Calculated properties

[HSE06 + spin-orbit coupling] SrNiC2 (Amm2), holes: thermopower S with 1e+18 carriers/cm³ at 900 K = 44 uV/K, thermopower S with 1e+19 carriers/cm³ at 900 K = 232 uV/K, thermopower S with 1e+20 carriers/cm³ at 900 K = 273 uV/K, thermopower S with 1e+21 carriers/cm³ at 900 K = 125 uV/K
[r2SCAN + spin-orbit coupling] GeAs2O7 (P-1, No. 2), electron transport: thermopower S with 1e+18 carriers/cm³ at 900 K = -535 uV/K, thermopower S with 1e+19 carriers/cm³ at 900 K = -338 uV/K, thermopower S with 1e+20 carriers/cm³ at 900 K = -156 uV/K
[HSE06 + spin-orbit coupling] Sb2Se3 (R-3c), holes: thermopower S with 1e+18 carriers/cm³ at 900 K = 1 uV/K, thermopower S with 1e+19 carriers/cm³ at 900 K = 100 uV/K, thermopower S with 1e+20 carriers/cm³ at 900 K = 109 uV/K
[HSE06 + spin-orbit coupling] La2Ru3Ge5 (Ibam), electrons: thermopower S with 1e+18 carriers/cm³ at 900 K = 4 uV/K, thermopower S with 1e+19 carriers/cm³ at 900 K = 4 uV/K, thermopower S with 1e+20 carriers/cm³ at 900 K = 0 uV/K, thermopower S with 1e+21 carriers/cm³ at 900 K = -22 uV/K
[r2SCAN + spin-orbit coupling] Mg6Sn2Si (Immm, No. 71), mobile holes (h⁺) (remark: The undoped crystal's own electrons and holes change the coefficient by 10 μV/K or more up to 10¹⁸ per cm³ at 300 K, up to 10¹⁹ at 600 K and up to 10²⁰ at 900 K, and the second set's often at heavier doping and lower temperature too. Those values, of which some even have their sign reversed, hang on the gap, and on giving electrons and holes the same relaxation time. r2SCAN usually makes a gap too narrow. HSE06 gives these bands a gap of 0.26 eV): thermopower S with 1e+18 carriers/cm³ at 900 K = -100 uV/K, thermopower S with 1e+19 carriers/cm³ at 900 K = -50 uV/K, thermopower S with 1e+20 carriers/cm³ at 900 K = 186 uV/K, thermopower S with 1e+21 carriers/cm³ at 900 K = 99 uV/K
[HSE06 + spin-orbit coupling] TiSn4O10 (P-1), holes: thermopower S with 1e+18 carriers/cm³ at 900 K = 696 uV/K, thermopower S with 1e+19 carriers/cm³ at 900 K = 498 uV/K, thermopower S with 1e+20 carriers/cm³ at 900 K = 302 uV/K, thermopower S with 1e+21 carriers/cm³ at 900 K = 127 uV/K
[HSE06 + spin-orbit coupling] ε-TaN (P-62m, No. 189), mobile holes (h⁺): thermopower S with 1e+18 carriers/cm³ at 900 K = -2 uV/K, thermopower S with 1e+19 carriers/cm³ at 900 K = -2 uV/K, thermopower S with 1e+20 carriers/cm³ at 900 K = -2 uV/K, thermopower S with 1e+21 carriers/cm³ at 900 K = 0 uV/K
[HSE06 + spin-orbit coupling] Ba2SrB6O12 (R-3c, No. 167), electron transport: thermopower S with 1e+18 carriers/cm³ at 900 K = -566 uV/K, thermopower S with 1e+19 carriers/cm³ at 900 K = -368 uV/K, thermopower S with 1e+20 carriers/cm³ at 900 K = -181 uV/K
[r2SCAN + spin-orbit coupling] AgBiMo2O8 (I-4, No. 82), mobile holes (h⁺) (remark: The holes are so heavy that they may hop rather than move in bands, which the calculation assumes): thermopower S with 1e+18 carriers/cm³ at 900 K = 862 uV/K, thermopower S with 1e+19 carriers/cm³ at 900 K = 664 uV/K, thermopower S with 1e+20 carriers/cm³ at 900 K = 465 uV/K, thermopower S with 1e+21 carriers/cm³ at 900 K = 267 uV/K
[HSE06 + spin-orbit coupling] GeSeS (P2_1/c, No. 14), electron transport: thermopower S with 1e+18 carriers/cm³ at 900 K = -652 uV/K, thermopower S with 1e+19 carriers/cm³ at 900 K = -455 uV/K, thermopower S with 1e+20 carriers/cm³ at 900 K = -262 uV/K, thermopower S with 1e+21 carriers/cm³ at 900 K = -102 uV/K
[r2SCAN + spin-orbit coupling] InSiTe (R-3m, No. 166), mobile holes (h⁺) (remark: The undoped crystal's own electrons and holes change the coefficient by 10 μV/K or more up to 10¹⁸ per cm³ at 600 K and up to 10¹⁹ at 900 K, and the second set's often at heavier doping and lower temperature too. Those values, of which some even have their sign reversed, hang on the gap, and on giving electrons and holes the same relaxation time. r2SCAN usually makes a gap too narrow. HSE06 gives these bands a gap of 0.78 eV): thermopower S with 1e+18 carriers/cm³ at 900 K = -12 uV/K, thermopower S with 1e+19 carriers/cm³ at 900 K = 285 uV/K, thermopower S with 1e+20 carriers/cm³ at 900 K = 161 uV/K
[HSE06 + spin-orbit coupling] ordered ZnGe0.5Si0.5As2 (I-42m, No. 121), electron transport: thermopower S with 1e+18 carriers/cm³ at 900 K = -149 uV/K, thermopower S with 1e+19 carriers/cm³ at 900 K = -255 uV/K, thermopower S with 1e+20 carriers/cm³ at 900 K = -134 uV/K
[HSE06 + spin-orbit coupling] PdAl (P213), holes: thermopower S with 1e+18 carriers/cm³ at 900 K = 33 uV/K, thermopower S with 1e+19 carriers/cm³ at 900 K = 33 uV/K, thermopower S with 1e+20 carriers/cm³ at 900 K = 34 uV/K, thermopower S with 1e+21 carriers/cm³ at 900 K = 34 uV/K
[r2SCAN + spin-orbit coupling] SrAg2SnS4 (I222, No. 23), electron transport (remark: The undoped crystal's own electrons and holes change the coefficient by 10 μV/K or more up to 10¹⁸ per cm³ at 900 K, and the second set's often at heavier doping and lower temperature too. Those values hang on the gap, and on giving electrons and holes the same relaxation time. r2SCAN usually makes a gap too narrow. HSE06 gives these bands a gap of 1.11 eV): thermopower S with 1e+18 carriers/cm³ at 900 K = -231 uV/K, thermopower S with 1e+19 carriers/cm³ at 900 K = -293 uV/K, thermopower S with 1e+20 carriers/cm³ at 900 K = -128 uV/K
[HSE06 + spin-orbit coupling] olivine-type Mg2SiS4, electron transport: thermopower S with 1e+18 carriers/cm³ at 900 K = -575 uV/K, thermopower S with 1e+19 carriers/cm³ at 900 K = -379 uV/K, thermopower S with 1e+20 carriers/cm³ at 900 K = -201 uV/K, thermopower S with 1e+21 carriers/cm³ at 900 K = -88 uV/K
[r2SCAN + spin-orbit coupling] Bi4V2O11 (P-1), electrons: thermopower S with 1e+18 carriers/cm³ at 900 K = -718 uV/K, thermopower S with 1e+19 carriers/cm³ at 900 K = -520 uV/K, thermopower S with 1e+20 carriers/cm³ at 900 K = -322 uV/K, thermopower S with 1e+21 carriers/cm³ at 900 K = -128 uV/K
[HSE06 + spin-orbit coupling] Rb2SnCl6 (Fm-3m, No. 225), mobile holes (h⁺): thermopower S with 1e+18 carriers/cm³ at 900 K = 824 uV/K, thermopower S with 1e+19 carriers/cm³ at 900 K = 625 uV/K, thermopower S with 1e+20 carriers/cm³ at 900 K = 427 uV/K, thermopower S with 1e+21 carriers/cm³ at 900 K = 230 uV/K
[HSE06 + spin-orbit coupling] Cs2PoBr6 (Fm-3m, No. 225), mobile holes (h⁺): thermopower S with 1e+18 carriers/cm³ at 900 K = 758 uV/K, thermopower S with 1e+19 carriers/cm³ at 900 K = 560 uV/K, thermopower S with 1e+20 carriers/cm³ at 900 K = 361 uV/K, thermopower S with 1e+21 carriers/cm³ at 900 K = 155 uV/K
[HSE06 + spin-orbit coupling] AgGeSiP3 (Cm, No. 8), mobile holes (h⁺): thermopower S with 1e+18 carriers/cm³ at 900 K = -79 uV/K, thermopower S with 1e+19 carriers/cm³ at 900 K = 24 uV/K, thermopower S with 1e+20 carriers/cm³ at 900 K = 211 uV/K, thermopower S with 1e+21 carriers/cm³ at 900 K = 69 uV/K
[HSE06 + spin-orbit coupling] AgNbO(SeO3)2 (Cmcm, No. 63), mobile holes (h⁺) (remark: The holes are so heavy that they may hop rather than move in bands, which the calculation assumes): thermopower S with 1e+18 carriers/cm³ at 900 K = 808 uV/K, thermopower S with 1e+19 carriers/cm³ at 900 K = 609 uV/K, thermopower S with 1e+20 carriers/cm³ at 900 K = 410 uV/K, thermopower S with 1e+21 carriers/cm³ at 900 K = 207 uV/K
[HSE06 + spin-orbit coupling] Ca4MgF10 (I4/m, No. 87), electron transport: thermopower S with 1e+18 carriers/cm³ at 900 K = -561 uV/K, thermopower S with 1e+19 carriers/cm³ at 900 K = -364 uV/K, thermopower S with 1e+20 carriers/cm³ at 900 K = -177 uV/K
[r2SCAN + spin-orbit coupling] PbB4O7 (Pmn2_1, No. 31), electron transport: thermopower S with 1e+18 carriers/cm³ at 900 K = -630 uV/K, thermopower S with 1e+19 carriers/cm³ at 900 K = -432 uV/K, thermopower S with 1e+20 carriers/cm³ at 900 K = -239 uV/K, thermopower S with 1e+21 carriers/cm³ at 900 K = -81 uV/K
[r2SCAN + spin-orbit coupling] In2S3 (Imm2, No. 44), electron transport: thermopower S with 1e+18 carriers/cm³ at 900 K = -446 uV/K, thermopower S with 1e+19 carriers/cm³ at 900 K = -254 uV/K, thermopower S with 1e+20 carriers/cm³ at 900 K = -99 uV/K
[HSE06 + spin-orbit coupling] BaHfS3 (Pnma, No. 62), electron transport: thermopower S with 1e+18 carriers/cm³ at 900 K = -662 uV/K, thermopower S with 1e+19 carriers/cm³ at 900 K = -465 uV/K, thermopower S with 1e+20 carriers/cm³ at 900 K = -274 uV/K, thermopower S with 1e+21 carriers/cm³ at 900 K = -105 uV/K
[r2SCAN + spin-orbit coupling] LaCuO2 (P6_3/mmc, No. 194), electron transport: thermopower S with 1e+18 carriers/cm³ at 900 K = -756 uV/K, thermopower S with 1e+19 carriers/cm³ at 900 K = -558 uV/K, thermopower S with 1e+20 carriers/cm³ at 900 K = -360 uV/K, thermopower S with 1e+21 carriers/cm³ at 900 K = -170 uV/K
[HSE06 + spin-orbit coupling] RbSr(CO3)F (P-6m2), electrons: thermopower S with 1e+18 carriers/cm³ at 900 K = -563 uV/K, thermopower S with 1e+19 carriers/cm³ at 900 K = -366 uV/K, thermopower S with 1e+20 carriers/cm³ at 900 K = -179 uV/K
[HSE06 + spin-orbit coupling] Bi4Te5Se (C2/m), electrons: thermopower S with 1e+18 carriers/cm³ at 900 K = -44 uV/K, thermopower S with 1e+19 carriers/cm³ at 900 K = -45 uV/K, thermopower S with 1e+20 carriers/cm³ at 900 K = -51 uV/K, thermopower S with 1e+21 carriers/cm³ at 900 K = -63 uV/K
[HSE06 + spin-orbit coupling] Ba4B2ON4 (Cmce, No. 64), electron transport: thermopower S with 1e+18 carriers/cm³ at 900 K = -742 uV/K, thermopower S with 1e+19 carriers/cm³ at 900 K = -543 uV/K, thermopower S with 1e+20 carriers/cm³ at 900 K = -345 uV/K, thermopower S with 1e+21 carriers/cm³ at 900 K = -153 uV/K
[r2SCAN + spin-orbit coupling] CaZn2(PO4)2 (P-1, No. 2), mobile holes (h⁺) (remark: The holes are so heavy that they may hop rather than move in bands, which the calculation assumes): thermopower S with 1e+18 carriers/cm³ at 900 K = 803 uV/K, thermopower S with 1e+19 carriers/cm³ at 900 K = 605 uV/K, thermopower S with 1e+20 carriers/cm³ at 900 K = 407 uV/K, thermopower S with 1e+21 carriers/cm³ at 900 K = 210 uV/K
[HSE06 + spin-orbit coupling] BaPtS2 (Cmcm, No. 63), mobile holes (h⁺): thermopower S with 1e+18 carriers/cm³ at 900 K = 292 uV/K, thermopower S with 1e+19 carriers/cm³ at 900 K = 514 uV/K, thermopower S with 1e+20 carriers/cm³ at 900 K = 326 uV/K, thermopower S with 1e+21 carriers/cm³ at 900 K = 124 uV/K
[r2SCAN + spin-orbit coupling] epsilon-HfH2, mobile holes (h⁺) (remark: The undoped crystal's own electrons and holes change the coefficient by 10 μV/K or more up to 10²¹ per cm³ at 300 K, up to 10²¹ at 600 K and up to 10²¹ at 900 K, and the second set's often at heavier doping and lower temperature too. Those values, of which some even have their sign reversed, hang on the overlap, and on giving electrons and holes the same relaxation time. r2SCAN can close a real gap. HSE06 gives these bands no gap): thermopower S with 1e+18 carriers/cm³ at 900 K = -17 uV/K, thermopower S with 1e+19 carriers/cm³ at 900 K = -17 uV/K, thermopower S with 1e+20 carriers/cm³ at 900 K = -17 uV/K, thermopower S with 1e+21 carriers/cm³ at 900 K = -13 uV/K
[HSE06 + spin-orbit coupling] Cs2SiAs2 (Ibam), holes: thermopower S with 1e+18 carriers/cm³ at 900 K = 640 uV/K, thermopower S with 1e+19 carriers/cm³ at 900 K = 443 uV/K, thermopower S with 1e+20 carriers/cm³ at 900 K = 251 uV/K, thermopower S with 1e+21 carriers/cm³ at 900 K = 86 uV/K